PBEsol gives W₇Cr₂V₃ (Immm) ((100) in-plane biaxial strain of +1.2%) a calculated E_gap of 0.0 eV.

PBEsol predicts that Au₆BSn₂ (Fm-3m) has a cell volume per atom of 18 Å³ per atom.

MACE-MPA-0 (machine-learned potential) predicts that Li2Nb2Se3S (P3m1) has a G_VRH of 46.17 GPa, a Young's modulus (Voigt–Reuss–Hill average) of 113.1 GPa, a C11 of 166.1 GPa, a C12 of 51.36 GPa, a C13 of 29.33 GPa and a C33 of 95.18 GPa.

PBEsol gives AlNi₂Mo (P4/mmm) (+3% shear deformation between [110] and [001]) a lowest zone-centre optic mode frequency (negative when imaginary) of 162.1 cm-1.